Computed values

hexagonal BaIr3B2 (space group P6/mmm) | AM05+U | mean atomic volume: 13.9 Å^3/atom
orthorhombic SrIrRh (space group Imma) | HSE06 | lowest optical-branch frequency at the BZ center (negative for an imaginary mode): 40.95 cm^-1
monoclinic GaAlS2Se (space group Cm) | LDA (remark: without LO-TO splitting) | highest-frequency Γ mode without LO–TO splitting: 496 cm^-1
cubic Rh3Al (space group Pm-3m), fixed Rh3Ga cell | HSE06 | DOS near E_F (about ±0.2 eV): 0.545 states/eV per atom | average band velocity magnitude at E_F: 5.091 10⁵ m/s
FePd2Cu (space group P4/mmm), -1.5% uniaxial strain along [001] | PBEsol+DMFT | theoretical band gap: 0.00 eV
trigonal MgSn2S3 (space group P-3m1) | r2SCAN | crystal density: 4.422 g/cm^3 | nearest-neighbor distance averaged over all atoms: 2.778 angstrom | lattice parameter a: 3.962 angstrom | cell parameter along the c axis: 9.887 angstrom | average nearest-neighbor distance at the 6-coordinate Mg site: 2.680 angstrom
Fe3Zn (space group P-6m2) | HSE12 | DOS near E_F (about ±0.2 eV): 0.475 states/eV per atom | average band velocity magnitude at E_F: 4.189 10⁵ m/s
rhombohedral Ga3AlN3P (space group R3m) | PBEsol | bulk elastic modulus: 149 GPa
monoclinic KBiO2 (space group C2/c), (010) in-plane biaxial strain of +3% | PBEsol | E_strained − E_unstrained: 9.908 meV per atom | average in-plane stress (σ_xx + σ_yy)/2 (tensile > 0): 2.752 GPa
orthorhombic In6NPSb4 (space group Pmm2) | PBEsol | DOS near E_F (about ±0.4 eV): 0.132 states/eV per atom | isotropic shear modulus μ (Hill approximation): 21.97 GPa | E_VRH: 57.77 GPa | Poisson's ratio (Voigt–Reuss–Hill average): 0.315 | longitudinal sound velocity v_l (polycrystalline): 3.731 km/s | polycrystalline transverse sound velocity: 1.940 km/s
Cd2ZnSe3 (space group I-4m2) | Stillinger-Weber (force field) | mean atomic volume: 25.9 Å^3/atom
tetragonal LiBSe2 (space group I-42d) | r2SCAN | mean atomic volume: 17.8 Å^3/atom
monoclinic In5Al3Sb8 (space group Cm) | PBEsol | isotropic shear modulus μ (Hill approximation): 23.60 GPa | E_VRH: 60.53 GPa | Poisson's ratio (Voigt–Reuss–Hill average): 0.283 | empirically estimated Vickers hardness: 3.563 GPa | longitudinal sound velocity v_l (polycrystalline): 3.865 km/s
monoclinic Ca2LaTaO6 (space group C2/m) | HSE06+BSE (remark: doubtful) | binding energy of the lowest zero-momentum exciton: 0.590 eV | RI at 589 nm (incl. excitons): 2.173
orthorhombic BeHg3S2Se2 (space group Fmm2), (001) in-plane biaxial strain of -2% | vdW-DF-cx | mean atomic volume: 23.6 Å^3/atom
BaSrLa4Zn2O10 (space group I422) | SevenNet-l3i5 (machine-learned potential) | mean atomic volume: 15.4 Å^3/atom